DFT results

formula, space group, case, method, remark, result
TaMo2, #194, same cell size and shape as TaCr2, vdW-DF3-opt1, -, N(E) within ~0.4 eV of EF 0.915 states/eV per atom
WSi2, #62, +1.6% (001) biaxial strain, DFT (LDA), -, N(E) within ~0.4 eV of EF 0.103 states/eV per atom; E(ε) − E(0) 9.785 meV/atom; average in-plane stress (tensile positive) 6.893 GPa
Ba3FeSn2O9, P-3m1, at 10 GPa, LDA (VWN), -, N(E) within ~0.4 eV of EF 0.285 states/eV per atom; spin polarisation near the Fermi level -36.66 %; maximum atom-resolved spin moment 2.978 Bohr magnetons
Ti3ZrBi2P2, #187, under 2.5 GPa pressure, HSE12s+SOC, -, N(E) within ~0.4 eV of EF 0.346 states/eV per atom
Hf3TiRh4Si4, #8, -, DFT-HSE06, -, N(E) within ~0.4 eV of EF 0.496 states/eV per atom
Ag3BiO4, #1, -, HISS+SOC, -, N(E) within ~0.4 eV of EF 0.273 states/eV per atom
Pd5Cu3, #193, -, r2SCAN+D3(BJ)-ATM, -, N(E) within ~0.4 eV of EF 1.029 states/eV per atom; energy difference ΔE with respect to the P4/mmm phase 125.2 meV/atom
NbFeIrNi, #47, parallel (FM) spin order, DFT (LDA), -, N(E) within ~0.4 eV of EF 0.711 states/eV per atom; spin polarisation near the Fermi level -33.10 %; maximum atom-resolved spin moment 1.630 Bohr magnetons
Sn4Zn4Se7Te, #156, -, MS-PBEl, -, N(E) within ~0.4 eV of EF 0.236 states/eV per atom
Sn2CuTe2F2, #115, -, DFT-HSE06, doubtful, N(E) within ~0.4 eV of EF 0.358 states/eV per atom
Sc3TeS2, #164, under 3 GPa pressure, r2SCAN+D3(BJ), -, N(E) within ~0.4 eV of EF 0.546 states/eV per atom
IrCo2, #164, -, r2SCAN+rVV10, -, N(E) within ~0.4 eV of EF 1.090 states/eV per atom; maximum atom-resolved spin moment 1.905 Bohr magnetons
SrRu2GeAs, #42, I4mm ordering, DFT-r2SCAN, -, N(E) within ~0.4 eV of EF 0.460 states/eV per atom
Ta2Pt2S6TeSe, #8, -, TM, -, N(E) within ~0.4 eV of EF 0.408 states/eV per atom
Al5InN2As4, #156, -, DFT-HSE06, -, N(E) within ~0.4 eV of EF 0.047 states/eV per atom
Al3B4N6As, #160, +1.6% (0001) biaxial strain, MS-PBEl, -, N(E) within ~0.4 eV of EF 0.050 states/eV per atom; E(ε) − E(0) 6.234 meV/atom; average in-plane stress (tensile positive) 7.317 GPa